Calculated properties

| crystal | system | theory | anion relaxation energy (E_relaxed − E_neutral geometry) [eV] |
|---|---|---|---|
| gaseous Cr(CO)4(PMe3) | name: tetracarbonyl(trimethylphosphine)chromium | ωB97M-V//ωB97X-D3(BJ) | -0.23 |